Computed values

1. Bi2W3O10(TeO3)2 in C2/c: r2SCAN shifted to the HSE06 gap onset of direct absorption at 1 per μm 4.22 eV, theoretical onset above band gap 0.02 eV, onset of direct absorption at 10 per μm 4.37 eV, direct absorption at 589 nm 0.00 per μm, efficiency of an ideal solar cell 0.5 μm thick by direct absorption 0.0 %
2. tantalum nickel arsenide Ta₂NiAs in P2₁/m, No. 11: DFT-r2SCAN elastic constant (C46) -22.9 GPa
3. Ta₂CSb₂ in R3̄m, No. 166: r2SCAN+rVV10 resistivity times mean free path along worst axis 216 ×10⁻¹⁶ Ω m²
4. AcCdIO6 in P312: DFT-r2SCAN energy above hull 0.0 meV/atom, cohesive energy 4.15 eV/atom, density 6.76 g/cm³, formation energy with spin-orbit coupling -1.598 eV/atom